First-principles data

With PET-OMAD-S (machine-learned potential), we obtain for Cd3WN4 (space group I-42m, #121) a polycrystalline shear modulus in the Voigt-Reuss-Hill approximation of 39.05 GPa, a polycrystalline Young's modulus (Hill) of 106.2 GPa, a C11 of 165.5 GPa, a C12 of 106.5 GPa, a C13 of 106.8 GPa and a C33 of 165.0 GPa.
With r2SCAN-L, we obtain for In4BiSb3 (space group I4mm, #107) (at p = 0.5 GPa) a V/N of 30 Å3/atom.
Calculations on Ca6Ge2O (space group Fm-3m) with DFT (PBEsol) yield a wavenumber of the lowest-lying optical phonon at the Brillouin zone centre (negative if imaginary) of -71.37 cm^-1.
With HSE06 hybrid DFT, we obtain for Ni2AuAg3 (space group P4/mmm, #123) (remark: doubtful) a formation energy per atom of 0.1 eV/atom.
Calculations on In3GaAsSb3 (space group Pm) with MACE-MPA-0 (machine-learned potential) yield a wavenumber of the lowest-lying optical phonon at the Brillouin zone centre (negative if imaginary) of 36.29 cm^-1.
With MACE-MPA-0+D3(BJ) (machine-learned potential), we obtain for CsLiSeO4 (space group F-43m) a wavenumber of the lowest-lying optical phonon at the Brillouin zone centre (negative if imaginary) of -91.38 cm^-1.
Calculations on Zr3Zn2In (space group P4/mmm, #123) with r2SCAN+SOC yield a V/N of 19 Å3/atom.
Calculations on Ag8CuNi (space group Cmmm, #65) with r2SCAN meta-GGA yield a bulk modulus K of 114 GPa.
With PET-OMat-S (machine-learned potential), we obtain for Fe5Sn (space group Cmmm) a formation energy per atom of 0.1 eV/atom.
Calculations on In5N2PAs2 (space group R3m, #160) with r2SCAN meta-GGA yield a V/N of 22 Å3/atom.
With HSE06 hybrid DFT, we obtain for Ba2SeH2 (space group I4/mmm) (on the lattice of Sr2SeH2) a theoretical band gap of 2.9 eV.
With HSE06 hybrid DFT, we obtain for V2ZnN (space group P63/mmc, #194) a density of electronic states g(E) within roughly 0.2 eV on either side of the Fermi level of 0.482 states/eV per atom.
Calculations on CaMn2P2 (space group P21/m, #11) with PBEsol+DMFT yield a largest persistent d-electron local moment in the paramagnet of 1.470 μB, a largest equal-time local magnetic moment of any d shell of 2.406 μB and a quasiparticle mass renormalization of 2.692.
Calculations on Hf2SnSb3 (space group P-4m2, #115) with BEEF-vdW yield a density of electronic states g(E) within roughly 0.4 eV on either side of the Fermi level of 0.379 states/eV per atom.
With SevenNet-0 (machine-learned potential), we obtain for AgLa3Y2 (space group P4/mmm, #123) a polycrystalline shear modulus in the Voigt-Reuss-Hill approximation of 5.19 GPa, a polycrystalline Young's modulus (Hill) of 14.88 GPa, a C11 of 44.92 GPa, a C12 of 35.61 GPa, a C13 of 30.80 GPa and a C33 of 48.05 GPa.
With HSE06 hybrid DFT, we obtain for BeCd2ZnS4 (space group R3m, #160) (+1.2% [11-20] uniaxial strain) a theoretical lowest direct bandgap of 2.591 eV.
Calculations on In4NSb3 (space group R3m, #160) with DFT-LDA yield a formation energy per atom of 0.1 eV/atom.
Calculations on NiAs-type TiS ((10-10) biaxial strain, ε = -0.8%) with DFT-LDA yield an average band velocity magnitude at EF of 2.890 10⁵ m/s, an E_strain of 1.665 meV atom⁻¹ and an average in-plane stress (σxx + σyy)/2 (tensile > 0) of -2.487 GPa.
Calculations on SrSbBiO6 (space group P312, #149) (-3% [11-20] uniaxial strain) with HSE06 hybrid DFT yield a theoretical band gap of 3.4 eV.
With DFT (PBEsol), we obtain for LiN3 (space group C2/m, #12) a V/N of 11 Å3/atom.
With DD-r2SCANH, we obtain for HfSn2S6 (space group R-3, #148) (at p = 1 GPa) a theoretical band gap of 1.6 eV.
Calculations on ordered K2Te0.5Se0.5 (space group P4/mmm, #123) with PBEsol+D3(BJ)-ATM yield a C33 of 29.78 GPa, a C44 of 7.51 GPa, a polycrystalline Poisson's ratio ν (Hill average) of 0.312, a polycrystalline P-wave velocity of 3.287 km s⁻¹, a polycrystalline transverse sound velocity of 1.718 km s⁻¹ and a Debye temperature from elastic wave velocities of 170.1 K.
With DFT-LDA, we obtain for Pb7SnS8 (space group Fm-3m, #225) a V/N of 24 Å3/atom.
Calculations on AgInAt4 (space group I-4, #82) ((001) biaxial strain, ε = +1.6%) with r2SCAN meta-GGA yield a strain component in the direction normal to (001) of -1.793 %.